Calculated properties

Task: estimate the HISS result for interstitial O near the interfaces of HfO2 on an interfacial SiO2 layer on Si(001) (2.7 Å into the amorphous SiO2 from interface 2, the first interface of SiO2 with HfO2, bonded to 2 Si at charge -1, bonded to 2 Si at charge -2) (remark: one site in one model; shallow levels aren't counted; its rebonding leaves an atom further out short of a bond).
Answer: thermodynamically stable charge state with the Fermi level at the Si valence band maximum -1 e and charge state of lowest formation energy at the Si conduction band minimum -2 e

Q: What does DFT-HSE06 give for the near-interfacial Au_Si defect with H incorporated in SiO2-on-Si(001) (z = 3.6 Å into Si, with z = 0 at interface 1) (remark: one site in one model; shallow levels aren't counted)?
A: The thermodynamically stable charge state with the Fermi level at the Si valence band maximum is 0.00 e and the charge state of lowest formation energy at the Si conduction band minimum is -1 e.